r²SCAN+rVV10 predicts that InAuHg₂S₄ (No. 121) has a ⟨q_Bader⟩(Hg) of 0.58 e, a ⟨q_Bader⟩(Au) of 0.19 e, a ⟨q_Bader⟩(In) of 1.32 e and a ⟨q_Bader⟩(S) of -0.67 e. HSE06 predicts that Ca(BF4)F (C2/c) has a calculated electronic band gap of 9.0 eV. r2SCAN gives MnAsTe (P21/c) a ΔH_f of -0.3 eV per atom. r2SCAN gives SrBa₈B₆N₁₂ (No. 221) a m_e* (DOS) of 0.48 m_0, a conduction-band effective DOS at 300 K of 8.4e+18 cm⁻³, an energy offset of the second conduction band from the first of 0.01 eV, an effective hole mass of 1.2 m_0, a valence-band density-of-states effective mass of 4.1 m_0 and a valence band effective density of states N_v at 300 K of 2.1e+20 cm⁻³.